formula & space group & system & theory & remark & result \\
\hline
TaZr2NbSi4 & Pmmm & - & PET-MAD-S 1.6 (machine-learned potential) & - & volume per atom 16.9 Å³ per atom \\
As$_2$In$_4$PSb & P3m1, no. 156 & ordered P3m1 structure with 30% unlike-atom pairs & AM05 & doubtful: it includes the strain energy of another functional's geometry & energy difference ΔE with respect to the P3m1 arrangement having 20% dissimilar-atom pairs 0.203 meV/atom \\
FHZr$_2$ & P-4m2, no. 115 & - & MACE-MPA-0 (machine-learned potential) & doubtful: it relaxed to a cell whose proportions differ from the given one's by over 8% & bulk modulus 122 GPa \\
CdMg$_3$O$_6$Zn$_2$ & P3m1, no. 156 & - & GGA-PBEsol & - & volume per atom 10.0 Å³ per atom \\